DFT results

PBEsol+D3(BJ)-ATM gives vacancy-ordered double perovskite ZrCs2Br6 a lowest optical phonon at the zone centre (negative if imaginary) of 36.54 cm⁻¹, a mean electronic relative permittivity of 3.986, a long-wavelength refractive index (mean over directions) of 1.996 and a birefringence (extraordinary less ordinary index) of 0.000. MACE-MPA-0 (machine-learned potential) gives triclinic Ga2InAlS4Se2 in P1 a lowest optical phonon at the zone centre (negative if imaginary) of 30.44 cm⁻¹. r²SCAN gives monoclinic SnCu2STeSe in P21 a lowest optical phonon at the zone centre (negative if imaginary) of 41.86 cm⁻¹. r²SCAN+rVV10 predicts that trigonal Zr2SSeTe2 in P3m1 (biaxial ε∥ = -3%, (0001) plane) has a lowest optical phonon at the zone centre (negative if imaginary) of 23.84 cm⁻¹. r²SCAN predicts that tetragonal CuYOSe in P4/nmm has a lowest optical phonon at the zone centre (negative if imaginary) of 21.29 cm⁻¹. HSE gives rhombohedral AuPd3Ca2 in R-3m a lowest optical phonon at the zone centre (negative if imaginary) of 46.87 cm⁻¹. PET-OMAD-S (machine-learned potential) predicts that tetragonal Bi2V2ZrSc in I4mm has a lowest optical phonon at the zone centre (negative if imaginary) of -44.47 cm⁻¹. PET-MAD-S 1.6 (machine-learned potential) predicts that MgSe in P21/m (at 1.5 GPa) has a lowest optical phonon at the zone centre (negative if imaginary) of 51.24 cm⁻¹. PBE0+SOC gives BaO3 in Aea2 a lowest optical phonon at the zone centre (negative if imaginary) of 54.99 cm⁻¹. PET-MAD-S 1.6 (machine-learned potential) predicts that monoclinic NbLaBa2O6 in C2/m has a lowest optical phonon at the zone centre (negative if imaginary) of 49.73 cm⁻¹. r²SCAN gives rhombohedral Mg5HgCdS7 in R3m a lowest optical phonon at the zone centre (negative if imaginary) of 21.38 cm⁻¹, a mean electronic relative permittivity of 4.487 and a long-wavelength refractive index (mean over directions) of 2.118. r²SCAN predicts that orthorhombic AgK2Sb in Cmcm (-2.25% [100] uniaxial strain, lateral dimensions fixed) has a lowest optical phonon at the zone centre (negative if imaginary) of 56.47 cm⁻¹, a mean electronic relative permittivity of 6.519 and a long-wavelength refractive index (mean over directions) of 2.553. r²SCAN gives cubic SnMg3O in Pm-3m a lowest optical phonon at the zone centre (negative if imaginary) of 160.2 cm⁻¹. r²SCAN gives CrB-type NbB (biaxial ε∥ = -1.6%, (001) plane) a lowest optical phonon at the zone centre (negative if imaginary) of 228.6 cm⁻¹. GGA-PBEsol gives L12 Rh3V (uniaxial [111] strain of -1.5%) a lowest optical phonon at the zone centre (negative if imaginary) of 129.1 cm⁻¹. MACE-MPA-0 (machine-learned potential) gives trigonal Al2CaSi2O8 in P-3 a lowest optical phonon at the zone centre (negative if imaginary) of 114.2 cm⁻¹. HSE predicts that tetragonal Ni2HfSi2 in I4/mmm (constrained to the TiNi2Si2 lattice) has a lowest optical phonon at the zone centre (negative if imaginary) of 154.2 cm⁻¹. GGA-PBEsol predicts that rhombohedral CdPb4Se2Te3 in R3m has a lowest optical phonon at the zone centre (negative if imaginary) of 33.23 cm⁻¹. PET-OMAD-S (machine-learned potential) predicts that tetragonal SnAg2MgS4 in I-42m has a lowest optical phonon at the zone centre (negative if imaginary) of 46.94 cm⁻¹, a mean lattice thermal conductivity at 300 K of 1.527 W/(m K), a lattice thermal conductivity across the c axis at 300 K of 1.628 W/(m K), a lattice thermal conductivity along the c axis at 300 K of 1.325 W/(m K) and a mean lattice thermal conductivity at 300 K with a single isotope of each element of 1.535 W/(m K). GGA-PBEsol predicts that BaSr2Cu in P4mm has a lowest optical phonon at the zone centre (negative if imaginary) of 46.99 cm⁻¹, a resistivity from phonons at 300 K (in the basal plane) of 45.05 μΩ cm, a resistivity from phonons at 300 K (along c) of 51.91 μΩ cm, an electron-phonon coupling constant λ of 0.313 and an electrons' mean free path at 300 K of 5.563 nm. GGA-PBEsol predicts that rhombohedral Pb2ScLiO6 in R3 (uniaxial [11-20] strain of +0.8%) has a lowest optical phonon at the zone centre (negative if imaginary) of 118.0 cm⁻¹. r²SCAN gives monoclinic SnGaZn4Y6 in C2/m a lowest optical phonon at the zone centre (negative if imaginary) of 64.43 cm⁻¹. r²SCAN gives tetragonal Pd4Ag4Ge in I4/mmm a lowest optical phonon at the zone centre (negative if imaginary) of 79.39 cm⁻¹. GGA-PBEsol gives β-MoB (under biaxial strain of +1% in the (010) plane, other dimensions fixed) a lowest optical phonon at the zone centre (negative if imaginary) of 196.4 cm⁻¹. r²SCAN predicts that Nb3MoRu2 in Cmmm (-0.75% biaxial strain in the (001) plane) has a lowest optical phonon at the zone centre (negative if imaginary) of 120.7 cm⁻¹. BEEF-vdW predicts that 1T-NbTe2 (under 1 GPa pressure) has a lowest optical phonon at the zone centre (negative if imaginary) of 105.7 cm⁻¹. GGA-PBEsol gives scheelite WSrO4 (+1.6% [110] uniaxial strain, lateral dimensions fixed) a lowest optical phonon at the zone centre (negative if imaginary) of 70.93 cm⁻¹, a mean electronic relative permittivity of 3.586 and a long-wavelength refractive index (mean over directions) of 1.894. Experiment gives unstrained WSrO4 (scheelite, I41/a) a refractive index of 1.8678 (single crystal, at 808 nm, along c, minimum deviation prism). GGA-PBEsol predicts that tetragonal PbSe2 in I4/mcm (under 1 GPa pressure) has a lowest optical phonon at the zone centre (negative if imaginary) of -48.54 cm⁻¹. HSE gives orthorhombic ordered WSi0.5Ge1.5 in Amm2 a lowest optical phonon at the zone centre (negative if imaginary) of 130.8 cm⁻¹. GGA-PBEsol predicts that monoclinic Al3GaPAs3 in Cm has a lowest optical phonon at the zone centre (negative if imaginary) of 66.74 cm⁻¹. HSE06+D3(BJ) gives triclinic AlBr2I in P-1 (under 2 GPa pressure) a lowest optical phonon at the zone centre (negative if imaginary) of 44.99 cm⁻¹. EAM (force field) predicts that WCu5 in C2/m has a lowest optical phonon at the zone centre (negative if imaginary) of 45.56 cm⁻¹.